DFT results

LuRbO2 (R-3m, rhombohedral) / HSE06 hybrid DFT / calculated direct gap E_g^dir 5.16 eV